Computed values

At the PET-OMAD-S (machine-learned potential) level, K$_5$AuI$_2$Br$_2$ (space group Cm) shows a G$_{Hill}$ of 6.35 GPa, an isotropic Young's modulus in the Voigt–Reuss–Hill (VRH) scheme of 16.57 GPa, a max. Γ phonon freq. (computed cell) of 129.8 cm-1, a mixing enthalpy with respect to C2/m K$_5$AuI$_4$ and C2/m K$_5$AuBr$_4$ of 3.792 meV per atom, an isotropic Poisson ratio (VRH) of 0.305 and a polycrystalline longitudinal sound velocity of 2.551 km/s.

At the PBEsol level, Mg$_2$Sc$_2$Au$_2$AgZn (space group P$\bar{4}$m2) shows an average volume per atom of 17.8 Å3/atom.